Simulation summary

r²SCAN gives an O atom (bonded to 2 Ga and 1 Zn; 2.74 Å from the defect) at an O vacancy holding one H (charge -1; as H on metal; the missing O was bonded to 1 In and 2 Ga; nearest metals Ga at 1.5 Å, Zn at 1.6 Å, Zn at 2.3 Å, Ga at 2.5 Å and Ga at 3.0 Å) in InGaZnO4 with an amorphous structure (remark: such values missed their lab check; a learned potential made the glass; metals trap two of the electrons, and in HSE06 such forms are almost never as stable as charge +1) a quadrupole coupling C_Q of ¹⁷O of 4.12 MHz and a field-gradient asymmetry η of 0.10.